Computed values

A surface Hf atom (bonded to 6 O, and to Cl of the adsorbate; 1.3 Å below the adsorbate-free surface's top heavy atom; one of 4 alike) beside reacted SiCl4 (split into Cl3Si (on Hf and O) and Cl (on Hf)) on bare (-111) surface of monoclinic HfO2 (θ = 0.76 nm⁻²) was studied in PBEsol ΔSCF on r2SCAN+rVV10 geometries (remark: its lab check passed, but had no case like this; other products may be lower; less sure for a transition metal in a compound), where its EB(Hf 4f7/2) − EB(substrate Hf 4f7/2) equals 0.11 eV.